Calculated properties

Within TASK, an interstitial H atom close to the interface between SiO2 and 4H-SiC(1-100) (0.1 Å into the 4H-SiC from interface 1, bonded to 1 O at charge +1, bonded to 1 O at charge -1) (remark: one site in one model; shallow levels aren't counted; the H stays a proton, with its electrons on the stack's own atoms; its depth differs with its charge) is found to have a thermodynamically stable charge state with EF at the 4H-SiC valence band maximum of 1 e and a lowest-formation-energy charge state at the 4H-SiC conduction band minimum of -1 e.